Calculated properties

PBEsol+DMFT predicts that MoHf3C4 (I4/mmm) has a largest lasting moment of a d shell in the paramagnet of 0.173 μB, a largest instantaneous moment of a d shell of 1.749 μB and a mass enhancement of the quasiparticles of 1.063.

Measurements on unstrained Ga2Sr3As4 (C2/c) find a density of 4.847 g/cm³ (single crystal, 200 K, calculated from X-ray cell). DFT-r2SCAN predicts that Ga2Sr3As4 (C2/m) (-0.5% [010] uniaxial strain) has a lattice constant a of 14.26 Å, a lattice constant b of 4.228 Å, a lattice constant c of 10.18 Å, a density of 4.747 g/cm³, a mean distance to the nearest neighbour of 2.649 Å and a shortest distance from As to its first shell of neighbours of 2.404 Å.